Calculated properties

| formula | symmetry | case | method | remark | enthalpy of formation [eV/atom] |
|---|---|---|---|---|---|
| CrTiNbN3 | P-3m1 | P-3m1 order with 0% unlike pairs | TPSS | doubtful: it includes the strain energy of another functional's geometry | -1.03 |